First-principles data

(110)-oriented V5Cr3 surface (P4/mmm, tetragonal), 8.2 Å thin film | r²SCAN | density of states within about 0.2 eV of the Fermi level: 1.025 states/eV per atom
(111)-oriented Ir3Rh surface (Pm-3m, cubic), 4.4 Å thin film | r²SCAN (remark: doubtful) | density of states within about 0.2 eV of the Fermi level: 1.258 states/eV per atom
Ti2Ge, (10-10) film, about 12 Å thick, with Zr for the outermost Ti | GGA-PBEsol | density of states within about 0.2 eV of the Fermi level: 0.841 states/eV per atom
CaPt2AlSi (P4/nmm), (100) surface, 16.5 Å film | optB88-vdW | density of states within about 0.2 eV of the Fermi level: 0.515 states/eV per atom